DFT results

Q: What does rev-vdW-DF2 give for the surface reaction RhF6(ads) + AlCl3(ads) → RhF5(ads) + AlCl3F(ads) on Al/Rh-terminated RhAl(110) (remark: this method puts whole depositions too far uphill)?
A: The reaction energy at infinite separation of the adsorbed species is -3.80 eV.

Q: What does optB88-vdW//r2SCAN+rVV10 give for the reaction Ru(EtCp)2 → C14H17Ru* + H* (by C-H scission; Ru(EtCp)2 = bis(ethylcyclopentadienyl)ruthenium) at a full inhibitor layer of butanal (bound by butanal → C4H7O* + ½ H2; 5.9 per nm²) on clean (110) facet of Mo (1.54 nm² cell) (remark: not checked against measurements; the inhibitors move aside, over an unknown barrier)?
A: The reaction energy before product desorption, relative to the separated reactants is 1.86 eV.

Task: estimate the optB88-vdW//rev-vdW-DF2 result for the reaction Ir(cod)(Cp)* + O* → Ir(cyclo[CCH2CH2CHCHCH2CH2CH])(Cp)* + OH* on Ir(111) (cod: 1,5-cyclooctadiene) (remark: this method puts whole depositions too far uphill).
Answer: reaction energy at infinite separation of the adsorbed species -2.24 eV

Q: What does RPBE//rev-vdW-DF2 give for the elementary step SiBr2Cl* + * → SiBrCl* + Br* on tetragonal MoSi2(112) with Si termination (remark: not checked against measurements)?
A: The reaction energy at infinite separation of the adsorbed species is -0.22 eV.

Task: estimate the r2SCAN+rVV10 result for the reaction Si-O + HCl → Si-Cl + H-O of one molecule with one Si-O bond in amorphous SiO2 network averaging 1/6 OH group per Si atom (model stoichiometry Si36O75H6) (lowest found in a search over such bonds) (remark: this method missed its lab check on reaction energies; the glass is a bond-switching model).
Answer: ΔE_rxn (vs. free molecule + empty glass, negative = favourable) -0.24 eV

Q: What does RPBE//rev-vdW-DF2 give for the reaction CH3C(O)2N* → CH3C(O)O* + N* on Cu(111) (remark: not checked against measurements)?
A: The reaction energy at infinite separation of the adsorbed species is -1.29 eV.

Q: What does rev-vdW-DF2 give for the decomposition of CH2CC* into CH2* + C2* on the Si-terminated (021) facet of TiSi2 in the C49 structure (cell axes a < c < b) (remark: not checked against measurements)?
A: The reaction energy at infinite separation of the adsorbed species is 0.29 eV.

Q: What does optB88-vdW//r2SCAN+rVV10 give for the reaction O-H* + MoCl5 → O-MoCl4* + HCl at a full inhibitor layer of bis(dimethylamino)dimethylsilane (bound by SiMe2(NMe2)2 + H* → SiC4H12N* + C2H7N; 3.1 per nm²), less one molecule per cell, on amorphous Ta2O5 surface bearing 4.7 OH groups per nm² (1.27 nm² cell) (remark: not checked against measurements; one patch of a glass that a learned potential made; other bonds change too; the slab has a lower form)?
A: The energy of the separated products relative to the separated reactants is -1.03 eV.

Task: estimate the RPBE//r2SCAN+rVV10 result for the reaction Hf(NMe2)3* → Hf(NMe2)2* + NMe2* (further dissociation; following Hf(NMe2)4 → Hf(NMe2)3* + NMe2*; the grafted Hf is bonded to two O of the surface) on bare amorphous InGaZnO4 (1.16 nm² cell) (remark: not checked against measurements; one patch of a glass that a learned potential made; other bonds change too; the initial surface has a lower form).
Answer: ΔrE 0.91 eV

Task: estimate the rev-vdW-DF2//r2SCAN+rVV10 result for the etch step (*Si)SiCl3 → *SiCl + SiCl2(g) (SiCl2 leaving; once the site has reacted with 2 HCl) on (110) surface of silicon with every outermost atom terminated by a single hydrogen atom (1.25 nm² cell) (remark: r2SCAN+rVV10 missed its lab check on desorption; may include the relief of strain in an etched pit).
Answer: reaction energy (products separated) -0.45 eV

Task: estimate the r2SCAN+rVV10//rev-vdW-DF2 result for the surface reaction SiF(ads) + H(ads) → HF(ads) + Si(ads) on Ni-terminated δ-Ni2Si(100) (lattice parameters b < a < c) (remark: not checked against measurements; the surface itself rearranges).
Answer: reaction energy at infinite separation of the adsorbed species 1.34 eV

Task: estimate the optB88-vdW//rev-vdW-DF2 result for the reaction CH2C(CH2)C(CH)CH* → CH2C(CH2)CCH* + CH* on Ru/Si-terminated CsCl-type RuSi(110) (remark: not checked against measurements; the surface itself rearranges).
Answer: reaction energy at infinite separation of the adsorbed species 0.49 eV

Task: estimate the HSE06-D3(BJ)//r2SCAN+rVV10 result for the reaction OH* + tBuCOOH → O2CtBu* + H2O (tBuCOOH = pivalic acid) on amorphous Al2O3 surface bearing 7.2 OH groups per nm² (1.11 nm² cell) (remark: not checked against measurements; one patch of a glass that a learned potential made; other bonds change too; the slab has a lower form).
Answer: energy of the separated products relative to the separated reactants -0.28 eV and by-product desorption energy 1.01 eV

Q: What does rev-vdW-DF2 give for *Ti(NH)I2 → *TiNI2 + *H on the N/Ti-terminated TiN(100) facet (remark: this method puts whole depositions too far uphill)?
A: The reaction energy at infinite separation of the adsorbed species is 0.75 eV.

Task: estimate the rev-vdW-DF2 result for the H-elimination step cyclo[C(CH2CH3)CH2CH2CHCHCH]* → cyclo[C(CH2CH3)CH2CHCHCHCH]* + H* on an Ru(10-11) slab (remark: not checked against measurements).
Answer: reaction energy at infinite separation of the adsorbed species -0.65 eV

Task: estimate the rev-vdW-DF2//r2SCAN+rVV10 result for the reaction N-H* + Ru(PhEt)(Et-chd) → N-Ru(Et-chd)(PhEt·H)* (Ru(PhEt)(Et-chd) = (1-ethyl-1,4-cyclohexadiene)(ethylbenzene)ruthenium) at a full inhibitor layer of acetic acid (bound by AcOH + NH2* → C2H3O2* + NH3; 4.3 per nm²), less one molecule per cell, on amorphous Si3N4, surface groups: 4.3 NH2/nm² + 4.3 NH/nm² (1.16 nm² cell) (remark: not checked against measurements; its edge-sharing tetrahedra may be unusually reactive; one patch of a glass that a learned potential made; the slab has a lower form).
Answer: reaction energy before product desorption, relative to the separated reactants 1.08 eV